Computed values

r2SCAN+rVV10 gives a freestanding (001) film of orthorhombic TiO2 (brookite, space group Pbca) with a thickness of 6 cation layers (hkl for a 9.2 × 5.4 × 5.1 Å cell, 2 O_ads (peroxo) per 50 Å² cell per side) (remark: not checked against measurements) a σ_surf along the 5.44 Å cell vector (tension-positive convention) of 2.64 N/m, a surface stress perpendicular to the 5.44 Å cell edge (tensile positive) of 4.27 N/m and a shear surface stress along the 5.44 Å cell edge (absolute value) of 0.02 N/m.